Formula	Case	Functional	Remark	ΔBE(Ga 2p) relative to the Ga mean in the defect-free film [eV]
amorphous gallium-zinc oxide (5:1 Ga:Zn)	Ga atom (neighbours O at 1.81, 1.82 and 1.84 Å; H at 1.59 Å; nearest metal Ga at 3.04 Å; 1.59 Å from the defect) at an O vacancy holding two H (charge 0; as two H on metals; the missing O was bonded to 3 Ga; nearest metals Ga at 1.7 Å, Ga at 1.9 Å, Ga at 2.0 Å, Ga at 3.2 Å and Zn at 3.2 Å)	r²SCAN ΔSCF	not checked against measurements; a learned potential made the glass; includes a lasting rearrangement of the glass	0.19